ordered AlSe$_{0.75}$S$_{0.25}$ (P3m1) by LDA => CBM effective mass 0.47 m0
PtHfS$_{2}$Se$_{2}$ (P2/m) by LDA (remark: doubtful) => CBM effective mass 0.45 m0
Zn$_{4}$CdMgO$_{6}$ (P2/m), ε$_{biax}$ = +1.6% in the (001) plane, all other strains zero by GGA-PBE => CBM effective mass 0.16 m0
Tl$_{2}$SeBr$_{6}$ (Fm$\bar{3}$m) by LDA => CBM effective mass 0.33 m0
ordered SnS$_{1.75}$Se$_{0.25}$ (R3m) by LDA => CBM effective mass 0.37 m0
Li$_{2}$Cs$_{2}$SiO$_{4}$ (P$\bar{1}$), (100) biaxial strain, ε = -3.6% by GGA-PBE => CBM effective mass 0.47 m0
SnSi$_{5}$Ge$_{6}$ (Pm), ε = +1.6% along [100], all other strain components zero by GFN1-xTB (tight binding) (remark: doubtful: the gap is so narrow that the bands may be inverted) => CBM effective mass 0.32 m0
TiCaSrO$_{4}$ (I4mm), (001) biaxial strain, ε = -2% by GGA-PBE (remark: doubtful) => CBM effective mass 0.58 m0
octalithium stannate (R$\bar{3}$) by GGA-PBEsol => CBM effective mass 0.61 m0
cubic perovskite rubidium lead trichloride, under an applied pressure of 0.5 GPa by GGA-PBE => CBM effective mass 0.27 m0
B$_{2}$NP (P3m1) by r²SCAN => CBM effective mass 0.41 m0
W4Se7Te (P3m1), +3% biaxial strain in the (0001) plane, other dimensions held by GFN1-xTB (tight binding) (remark: doubtful) => CBM effective mass 0.73 m0